Computed values

Formula  Space group  Case  Functional  Result
CoIr3NiPt  #6  (1,1) superlattice  PBEsol  mean distance from Ni to its 12 nearest neighbours 2.595 Å; mean distance from Co to its 12 nearest neighbours 2.593 Å
Al4Mn2NiPd  #47  (1,1) superlattice  PBEsol  mean distance from Ni to its 12 nearest neighbours 2.626 Å
AuIr3Ni  #13  (2,2) superlattice  r2SCAN  mean distance from Ni to its 12 nearest neighbours 2.717 Å; mean distance from Au to its 12 nearest neighbours 2.747 Å